Simulation summary

Calculations on a (001) slab of Ni-Cu compound NiCu$_{3}$ (#59) (film thickness 4.3 Å) with HSE12s (remark: doubtful: it includes the strain energy of another functional's geometry) yield a surface formation energy of 1.37 J m⁻².